{"formula": "monoclinic ordered Si0.75Ge0.25S", "sg": "Cm, monoclinic", "xc": "HISS", "remark": "doubtful: it includes the strain energy of another functional's geometry", "enthalpy of mixing ΔH_mix from the Cmc21 end members SiS and GeS [meV atom⁻¹]": 0.392}